Simulation summary

Q: What does rev-vdW-DF2 give for SiH3CH3 adsorbed on (112)-oriented, Si-terminated tetragonal MoSi2 after prior adsorption of 12.1 O atoms/nm² (1.24 nm² cell) (remark: the surface itself rearranges; the layer has a lower arrangement that the search missed; may include a further rebuilding of the surface)?
A: The closest H(ads)–Si(surf) contact is 1.78 Å, the C–H bond length in the adsorbate is 1.10 Å, the C–Si bond length in the adsorbate is 1.86 Å and the d_max(Si-H) within the adsorbate is 1.56 Å.